Compound & Case & Theory & Remark & Result \\
\hline
gaseous cyclo[C(C(CH3)2)CHCHC(CH2)CHCH] & - & PBE0-D3(BJ) & - & minimum C-H distance 1.080 Å; longest C–H bond distance 1.10 Å; shortest C-C distance 1.340 Å; r$_{max}$(C–C) 1.49 Å \\
gaseous mmp⁺ & singlet, rearranged, cation of: 1-methoxy-2-methyl-2-propoxyl radical & ωB97X-D3(BJ) & - & shortest C–H interatomic distance 1.096 Å; shortest C–O interatomic distance 1.266 Å; shortest C-C distance 1.478 Å \\
gaseous CH3N(CH3)CH2CHNCH3 & - & PBE0-D3(BJ) & - & minimum C-H distance 1.090 Å; longest C–H bond distance 1.10 Å; minimum C-N distance 1.260 Å; longest C–N bond distance 1.45 Å; C-C distance 1.50 Å \\
gaseous CHF2OCH3⁻ & doublet, in loosely held pieces, anion of: difluoromethyl methyl ether & ωB97X-D3(BJ) & the ion is at best metastable & shortest C–H interatomic distance 1.083 Å; shortest C–O interatomic distance 1.235 Å; shortest C–F interatomic distance 1.478 Å \\
gaseous cyclo[C(CH(CH3)2)CH2CH2CH(CH3)CH2CH] & - & PBE0-D3(BJ) & - & minimum C-H distance 1.090 Å; longest C–H bond distance 1.10 Å; shortest C-C distance 1.330 Å; r$_{max}$(C–C) 1.53 Å \\
gaseous CH2FBr⁻ & doublet, in loosely held pieces, anion of: bromofluoromethane & ωB97X-D3(BJ) & - & shortest C–H interatomic distance 1.088 Å; r(C-F) 1.358 Å; r(C-Br) 3.680 Å \\
gaseous SiI3OCH(CH2N(CH3)2)(CH3) & - & PBE0-D3(BJ) & - & minimum C-H distance 1.090 Å; longest C–H bond distance 1.10 Å; C-C distance 1.51 Å; C-O bond distance 1.43 Å; C-N bond distance 1.45 Å; Si-O bond distance 1.61 Å \\